{"formula": "IrUSi3", "sg": "I4mm, #107", "case": "neutral V_U, 25-atom cell, from the pure elements", "xc": "PBEsol", "formation energy [eV]": 2.26}
{"formula": "Pd3Ti", "sg": "I4/mmm, #139", "case": "neutral V_Ti, 32-atom cell", "xc": "HSE06", "density of states within about 0.4 eV of the Fermi level [states/eV per atom]": 0.461}
{"formula": "K2NaGaI4", "sg": "P2/m", "xc": "optB88-vdW", "remark": "doubtful: it includes the strain energy of another functional's geometry", "formation energy [eV/atom]": -1.61}
{"formula": "Ga2IrBa", "sg": "R-3m, #166", "xc": "PET-OMat-S (machine-learned potential)", "volume [Å³/atom]": 24.2}